1. B$_{4}$C$_{2}$TeSe, freestanding sheet: revPBE (remark: doubtful: it includes the strain energy of another functional's geometry) alloy formation energy referenced to the corresponding B$_{2}$CTe and B$_{2}$CSe sheets 8.303 meV per atom